Computed values

With EAM (force field), we obtain for L12 Pt3Co a wavenumber of the lowest-lying optical phonon at the Brillouin zone centre (negative if imaginary) of 107.0 cm-1.

Calculations on lead(IV) oxide (space group C2/m, No. 12) (external pressure of 6 GPa) with DFT-PBEsol yield a wavenumber of the lowest-lying optical phonon at the Brillouin zone centre (negative if imaginary) of 76.08 cm-1.

With r2SCAN+D3(BJ), we obtain for H2HgNCl (space group Pmma, No. 51) (uniaxial strain ∥ [010]: -0.5%) a wavenumber of the lowest-lying optical phonon at the Brillouin zone centre (negative if imaginary) of 45.47 cm-1.

With DFT-PBEsol, we obtain for Co4AgNb (space group F-43m, No. 216) (in the NbAgCu4 lattice) a wavenumber of the lowest-lying optical phonon at the Brillouin zone centre (negative if imaginary) of 123.1 cm-1.